Calculated properties

## cubic SrGeH6 (No. 225)
HSE06+BSE results
binding energy of the lowest direct exciton: 0.821 eV

## trigonal NbSeS (No. 164), P-3m1 ordering, 38% unlike pairs
r2SCAN+D3(BJ) results
density: 5.492 g/cm³
mean distance to the nearest neighbour: 2.514 Å
lattice constant a: 3.425 Å
lattice constant c: 24.28 Å

## trigonal Ti3Si5C8 (No. 156)
MACE-MPA-0 (machine-learned potential) results
elastic constant C44: 73.79 GPa
Poisson's ratio (Hill average): 0.295
longitudinal speed of sound in a polycrystal: 9.200 km/s
transverse speed of sound in a polycrystal: 4.961 km/s
elastic Debye temperature: 730.5 K

## C5H4N2O3Se2 (P-1)
HSE06+D3(BJ) results
formation energy: -0.33 eV per atom

## tetragonal SrKAs (No. 129)
TASK results
onset of strong absorption (10 per μm): 3.575 eV
reflectance at 589 nm: 13.45 %
refractive index at 589 nm: 2.158
extinction coefficient at 589 nm: 0.000
refractive index at 193 nm: 1.277
extinction coefficient at 193 nm: 1.414

## 1T-PtSe2 (P-3m1)
GGA-PBEsol results
reflectance at 589 nm: 57.82 %
refractive index at 589 nm: 3.718
extinction coefficient at 589 nm: 3.605
refractive index at 193 nm: 1.617
extinction coefficient at 193 nm: 1.693

## triclinic Al2Cu2ZnTe6 (No. 1)
r2SCAN meta-GGA results
formation energy: -0.35 eV per atom

## cubic Pt6Zr2B (No. 225)
MACE-MPA-0 (machine-learned potential) results
volume: 15.9 Å³ per atom

## tetragonal CrLaCl2F4 (No. 139)
HSE12s results
largest spin moment on one atom: 2.897 μB

## orthorhombic Ga2BN3 (No. 44), under 10 GPa pressure
GGA-PBEsol results
hole mass (harmonic mean over directions): 0.514 m_e

## cubic Cu3Ge (copper germanide) (No. 221), [001]–[110] shear strain: +2.25%
MACE-MPA-0 (machine-learned potential) results
energy relative to the unstrained cell: 0.737 meV/atom
shear stress: 0.816 GPa

## tetragonal Ir6CrZr (No. 123)
r2SCAN meta-GGA results
formation energy: -0.48 eV per atom

## orthorhombic Pd4HfScSi2 (No. 38)
DFT-LDA results
remark: doubtful: it includes the strain energy of another functional's geometry
formation energy: -0.93 eV per atom

## In3VO7 (R3m), +1% biaxial strain in the (0001) plane
GGA-PBEsol results
energy relative to the unstrained cell: 0.565 meV/atom
mean in-plane stress, positive in tension: 0.735 GPa

## rhombohedral MoZrCN (No. 160)
GGA-PBEsol results
formation energy: -0.85 eV per atom

## tetragonal Fe2La3N6 (No. 139)
SOGGA results
magnetic moment: 0.47 μB per atom

## Au3Pd4 (I4/mmm)
r2SCAN meta-GGA results
density: 14.93 g/cm³
mean distance to the nearest neighbour: 2.759 Å
lattice constant a: 3.345 Å
lattice constant c: 20.21 Å
mean distance from the Pd site to its 10 nearest neighbours: 2.786 Å

## cubic CaF2 (calcium fluoride) (No. 225), +0.5% uniaxial deformation along [111]
GGA-PBEsol results
calculated band gap: 7.24 eV
experimental value: unstrained CaF2 (Fm-3m): band gap 12.0 eV (approximate value)

## tetragonal Al4InP2As3 (No. 119)
optB86b-vdW results
formation energy: -0.47 eV per atom

## trigonal MoTiVS6 (No. 156), keeping the WTiMoS6 lattice
DFT-LDA results
density of states within about 0.2 eV of the Fermi level: 0.440 states/eV per atom
spin polarisation near the Fermi level: -6.34 %
largest spin moment on one atom: 0.148 μB

## tetragonal CuAgPtFe (No. 119)
MACE-MPA-0 (machine-learned potential) results
volume: 14.4 Å³ per atom

## tetragonal SnPb2Mg2Se5 (No. 139), under 4 GPa pressure
GGA-PBEsol results
volume: 23.6 Å³ per atom

## InMoN2 (R-3m)
PET-OMAD-S (machine-learned potential) results
volume: 12.5 Å³ per atom

## Ga5NP4 (Imm2)
GGA-PBEsol results
remark: doubtful: the gap is so narrow that the bands may be inverted
hole mass (harmonic mean over directions): 0.335 m_e

## LaTaN2O (Fmmm), started as Fmmm
HSE06 hybrid DFT results
onset of strong absorption (10 per μm): 2.447 eV
reflectance at 589 nm: 25.88 %
refractive index at 589 nm: 3.003
extinction coefficient at 589 nm: 0.427
refractive index at 193 nm: 2.229
extinction coefficient at 193 nm: 1.306

## AlGa3S4Br4 (Cm), on the lattice of AlGa3S4I4
EV93 results
remark: doubtful
hole mass (harmonic mean over directions): 1.742 m_e

## trigonal Ga3B3As4Bi2 (No. 156), +4.5% uniaxial deformation along [11-20]
GGA-PBEsol results
volume: 21.0 Å³ per atom

## monoclinic Ta3Sr2O8 (No. 12)
MACE-MPA-0 (machine-learned potential) results
volume: 14.5 Å³ per atom

## monoclinic MgGeIn2Sb2O8 (No. 8)
r2SCAN meta-GGA results
density: 5.321 g/cm³
mean distance to the nearest neighbour: 1.965 Å
lattice constant a: 11.03 Å
lattice constant b: 6.495 Å
lattice constant c: 7.584 Å
β of the conventional cell: 126.7 °

## 1T-VS2 (P-3m1), at 4.5 GPa
vdW-DF-cx results
density of states within about 0.2 eV of the Fermi level: 0.692 states/eV per atom
mean Fermi velocity: 3.372 10⁵ m/s

## C18H4F4N4S4 (P-1), at 1 GPa
HSE06+D3 results
remark: doubtful
electron effective mass: 1.93 electron masses

## hexagonal AlLiNb4C2 (No. 187)
r2SCAN meta-GGA results
density: 5.853 g/cm³
mean distance to the nearest neighbour: 2.374 Å
lattice constant a: 3.106 Å
lattice constant c: 14.59 Å
mean distance from the Li site to its 12 nearest neighbours: 3.127 Å